r²SCAN run on In-Ga-O in the amorphous phase (In:Ga at. ratio 1:5), O atom (bonded to 3 Ga; 2.67 Å from the defect) at an O vacancy holding two H (charge 0; as two H on metals; the missing O was bonded to 3 Ga; nearest metals Ga at 1.9 Å, Ga at 2.0 Å, Ga at 2.1 Å, Ga at 3.7 Å and Ga at 3.9 Å) (remark: not checked against measurements; a learned potential made the glass; with the core hole its sign may differ) finished: O 1s binding energy shift without final-state effects, relative to the O average in the defect-free film = 0.55 eV, change in the atom's initial-state O 1s binding energy on introducing the defect = -0.18 eV
r2SCAN on HSE06 geometries run on quartz (SiO2) (space group P3221), pair made of a N substitutional on O and a S substitutional on O, charge 0, spin 1/2, about C1 symmetry, nucleus: O with 2 Si at 1.61 to 1.62 Å, 3.12 Å from the atom with the most spin finished: ¹⁷O C_Q = -5.23 MHz, Voronoi spin population of the atom = 0.008 electrons
ωB97X-D3(BJ) run on homogeneous gas-phase protolytic reaction between SiCl3OCH3 and CH3OH producing SiCl2(OCH3)2 and HCl finished: r(Si–O) for the bond formed in the first product = 1.61 Å, Si–O Mayer bond order in the first product (new bond) = 1.29, Hirshfeld atomic charge of silicon in product 1 = 0.46 e, length of the newly formed H–Cl bond in the second product = 1.28 Å, Mayer bond order between the newly bonded H and Cl atoms in the second product = 0.99
LAK ΔSCF on r2SCAN geometries run on amorphous In2O3, O atom (neighbours In at 2.08 Å (which has 4 O), In at 2.11 Å (5 O), In at 2.17 Å (6 O)), defect-free quenched configuration #7 (remark: not checked against measurements; a learned potential made the glass) finished: O 1s core-level binding energy shift relative to the O average in the defect-free film = -0.24 eV